Compound & Case & Method & Remark & Result \\
\hline
extra O atom at an interstitial site in an m-HfO$_2$(010) stack between TiN(001) electrodes that already holds 7.5 more O per nm² & at an areal concentration of 9.4 × 10¹³ cm⁻² in the electrode's outer atomic plane at interface 1 & HSE & one site in one model; the defect moves or rebonds away from this site; includes a wider rearrangement of the stack; not checked against measurements & E$_f$ at the electrode's E$_F$ (O$_2$ molecule reference) -2.27 eV \\
substitutional N at the O site in an amorphous SiO$_2$ stack between Mo(110) electrodes with 1.8 extra O/nm² & 1.5 Å from the outermost atomic plane of the electrode at interface 1, coordinated by 2 Mo and 1 Si, 8.9×10¹³ cm⁻² & LAK & one site in one model; includes a wider rearrangement of the stack; not checked against measurements & defect formation energy at the electrode Fermi level, referenced to N$_2$ and O$_2$ molecules 1.92 eV \\
C on O's site in a stack of monoclinic ZrO$_2$(010) between TiN(001) electrodes & 3.1 Å from the electrode's outer plane at interface 1, in the monoclinic ZrO2, at a site bonded to 1 Ti + 2 Zr, 9.2×10¹³ per cm² & LAK & one site in one model; the defect moves or rebonds away from this site; includes a wider rearrangement of the stack; not checked against measurements & formation energy at the electrode Fermi level, referenced to graphite and molecular O$_2$ 5.79 eV \\
F substituting for O in an orthorhombic Hf$_{0.5}$Zr$_{0.5}$O$_2$ stack between TiN(111) electrodes with 5.6 nm⁻² excess O & orthorhombic Hf$_{0.5}$Zr$_{0.5}$O$_2$ side of interface 1, 7.1 Å from the outer electrode plane, site with 2 Hf and 1 Zr nearest neighbors, sheet density 6.3×10¹³ cm⁻² & LAK & one site in one model; not checked against measurements & defect formation energy at the electrode Fermi level, referenced to F$_2$ and O$_2$ molecules 0.71 eV \\